Crystal, System, Method, Remark, Harmonic band position averaged over modes with intensities as weights [cm⁻¹]
"hydroxylated α-cristobalite SiO2(101) (single silanols, 4.9 OH/nm²)", "band of the symmetric C-H stretch of CH3 bonded to Si (2 modes per cell) at the reacting site after the step O-H* + SiMe3(OEt) → O-SiMe2(OEt)* + CH4, computational cell 1.6 nm² in area", PBEsol, such values missed their lab check in r2SCAN+rVV10; the product may have lower forms, 2952